crystal, space group, case, theory, remark, result
non-crystalline Al2O3 with 7.2 surface OH groups per square nanometer, -, "(1,3-cyclohexadiene)(p-cymene)ruthenium adsorbed, 1.11 nm² cell, gas at 10 Pa", transition-state theory on ωB97M-V//r2SCAN+rVV10, not checked against measurements; includes a surface proton's move; one patch of a glass that a learned potential made; the slab has a lower form, "base-10 logarithm of the equilibrium fractional coverage of the intact adsorbate at 250 °C, without reactions -2.0"
second transition state in the aqueous cleavage of the Si-N bond of Si(OSiH3)2(NH2)-NHSiH3 (a cluster model of silicon oxynitride) by F⁻, -, "3 further explicit waters, etchant at 1 mol/L, associative path; at this point: H transfer", ωB97M-V/SMD//B3LYP-D4, -, Wiberg bond index (WBI) for the Si-N bond to the departing group 0.78; intrinsic atomic orbital (IAO) charge on the Si center 1.84 e; leaving-nitrogen IAO charge -1.17 e
tetragonal WSi2, I4/mmm, W_Si defect, RPBE + defect scattering theory, "not checked against measurements; only the initial slope, as a whole at.% may add far less; may not be converged with the cell's size; spin-orbit coupling would change it", "Δρ0,avg/c in the dilute limit 57.4 μΩ cm per at.%"
"amorphous Si2N2O with 1.7 NH2, 3.4 OH and 3.4 NH per nm²", -, "PH3 adsorbed, 1.18 nm² cell", optB88-vdW//r2SCAN+rVV10, not checked against measurements; one patch of a glass that a learned potential made; the slab has a lower form, "energy of molecular adsorption, with negative values meaning bound -0.39 eV"
CaTiO3 perovskite with 2 Sc on Ti sites and 1 oxygen vacancy per 8 f.u., -, "lowest arrangement found, stress-free, space group P1, pseudocubic axes a ≤ b ≤ c, single domain at 0 K and fixed strain", r2SCAN+rVV10 with PBEsol's Born charges and ε∞, "this method missed its lab check; the cell is polar, so this may be a frozen ferroelectric's response; r2SCAN+rVV10 overestimates undoped CaTiO3's permittivity", average static dielectric constant 52.3; static relative permittivity along the a axis 60.8; static dielectric tensor component εbb 61.6; static dielectric tensor component εcc 34.4
"initially bare Cu(111), after adsorbing 4.6 Br per nm²", -, 0.66 nm² cell, r2SCAN+rVV10, -, "mean Bader charge (added Br bonded to 3 Cu, in an hcp hollow) -0.43 e; mean Br-Cu bond length (added Br bonded to 3 Cu, in an hcp hollow) 2.491 Å"
"amorphous WO3, OH coverage 4.1 nm⁻² (native WOx model)", -, "reaction O-H* + Ru(EtCp)2 → O-Ru(EtCp)* + EtCpH (Ru(EtCp)2 = bis(ethylcyclopentadienyl)ruthenium), 1.46 nm² cell, gas at 10 Pa", transition-state theory on HSE06-D3(BJ)//r2SCAN+rVV10, r2SCAN+rVV10 missed its lab check on sticking probabilities; a lower path may exist; one patch of a glass that a learned potential made, Arrhenius parameter Ea for the rate constant from the adsorbed state at 250 °C 1.11 eV; decadic logarithm of the rate coefficient in s⁻¹ for reaction out of the adsorbed state at 250 °C 2.1; log10(k_rev/s⁻¹) at 250 °C 11.8; log10 of the reactive sticking coefficient at 250 °C -7.5
"hydroxylated monoclinic HfO2(001), with 7.6 bridging OH per nm²", -, "band of the rock of CH3 bonded to Si (mixed with the antisymmetric Si-C stretch of CH3 bonded to Si; the 3rd highest in wavenumber of 3 such; 2 modes per cell) at the reacting site after the step O-H* + SiMe3(NMe2) → O-SiMe3* + HNMe2, 1.1 nm² cell", r2SCAN+rVV10, such values missed their lab check in r2SCAN+rVV10; the product may have lower forms, harmonic band position averaged over modes with intensities as weights 674 cm^-1; harmonic band position after H → D exchange 519 cm^-1
polar orthorhombic Hf0.5Zr0.5O2 with Ti substituting for 6.25% of the cations, -, "(111) film at +1% biaxial strain, one quasi-random Hf15Zr15Ti2O64 cell", DFT-LDA, not checked against measurements, unit-cell dimension a 5.212 Å; b lattice parameter 4.994 Å; cell parameter c 5.012 Å
formation of Ta(O)(OH)2(NH2) and Ta(O)(OH)2(OOH) from H2O2 and Ta(O)(OH)2(NHTa(O)(OH)2) in an aqueous medium, -, "undissociated molecules at 1 mol/L in pure water, no explicit solvent", ωB97M-V/SMD//B3LYP-D4, checked against only a few measurements, free energy of reaction ΔGr (T = 25 °C) -25.6 kJ mol⁻¹; ΔE_rxn (electronic) -30.3 kJ mol⁻¹
clean Si(001)-2×1 with its outermost two layers replaced by Ge, -, "reaction Si2H6(g) → Si2H5* + H* (dissociative adsorption) at the two atoms of one dimer (bare Ge and bare Ge), 2.36 nm² cell", HSE06-D3(BJ)//r2SCAN+rVV10, not checked against measurements, E_ads before reaction (negative = bound) -0.74 eV; reaction energy from separated reactants to product -1.94 eV
a-InGaZnO4 cooled at a rate of 3 × 10¹² K/s, -, "O atom (bonded to 4 In; to 4 In and 1 Zn without the defect; 2.67 Å from the defect) at an O vacancy (charge 0; the missing O was bonded to 2 In and 1 Ga; nearest metals Ga at 1.6 Å, In at 1.8 Å, In at 2.4 Å, Ga at 3.3 Å and Zn at 3.4 Å)", r2SCAN meta-GGA, not checked against measurements; a learned potential made the glass; with the core hole its sign may differ, O 1s BE shift (initial state only) vs. mean O BE of the defect-free film -0.11 eV; initial-state chemical shift of the O 1s XPS binding energy from the same atom's defect-free value -0.18 eV